When K on Zr's site in PbZrO3 (space group Pbam) is calculated with DFT-r2SCAN (remark: this charge state isn't settled), the nearest-neighbour distance dNN of K (neighbour: O), charge +3 is 2.52 Å, the K displacement from the ideal lattice site, charge state +3 is 0.38 Å, the nearest-neighbour distance dNN of K (neighbour: O), charge +1 is 2.41 Å, the K displacement from the ideal lattice site, charge state +1 is 0.34 Å, the nearest-neighbour distance dNN of K (neighbour: O), charge -3 is 2.39 Å and the K displacement from the ideal lattice site, charge state -3 is 0.31 Å.
We ran DFT-r2SCAN on interstitial K in rutile GeO2 (space group P42/mnm) and found that its nearest-neighbour distance dNN of K (neighbour: O), charge +1 is 2.14 Å.